DFT results

Crystal; Functional; Shortest distance across [Å]; Interface dipole [eV]
fcc Ni (111)/rhombohedral InF3 (0001); r²SCAN+rVV10; 1.99; -0.995
cubic VH2 (111)/cubic SrO (100); r²SCAN+rVV10; 2.00; 2.80